We ran r²SCAN on a Gd(Hf) center in tetragonal HfO2 (hafnium oxide) in P42/nmc (remark: this charge state isn't settled) and found that its distance between Gd and its nearest neighbor O in the +1 charge state is 2.20 Å and its off-center distance of the Gd dopant, charge state +1 is 0.05 Å.
We ran DD-RSH-CAM on Gd on Ga's site in ZnInGaO4 in R3m (remark: this charge state isn't settled) and found that its distance between Gd and its nearest neighbor O in the +2 charge state is 2.06 Å, its off-center distance of the Gd dopant, charge state +2 is 0.55 Å, its distance between Gd and its nearest neighbor O in the +1 charge state is 2.13 Å, its off-center distance of the Gd dopant, charge state +1 is 0.06 Å, its distance between Gd and its nearest neighbor O in the 0 charge state is 2.14 Å and its off-center distance of the Gd dopant, charge state 0 is 0.04 Å.
When Gd on Nb's site in B-Nb2O5 in C2/c is calculated with DD-RSH-CAM, the distance between Gd and its nearest neighbor O in the 0 charge state is 2.12 Å, the off-center distance of the Gd dopant, charge state 0 is 0.36 Å, the distance between Gd and its nearest neighbor O in the -1 charge state is 2.15 Å, the off-center distance of the Gd dopant, charge state -1 is 0.21 Å, the distance between Gd and its nearest neighbor O in the -2 charge state is 2.13 Å and the off-center distance of the Gd dopant, charge state -2 is 0.12 Å.
We ran r²SCAN on Gd on Zn's site in Zn2SnO4 in P4122 (on the 4c site with 4 O neighbours at a mean 1.99 Å) and found that its distance between Gd and its nearest neighbor O in the +1 charge state is 2.13 Å and its off-center distance of the Gd dopant, charge state +1 is 0.02 Å.